We ran r²SCAN on fluorite TiO<sub>2</sub> (remark: doubtful: it includes the strain energy of another functional's geometry) and found that its ΔE relative to P42/nmc is 154.2 meV atom⁻¹.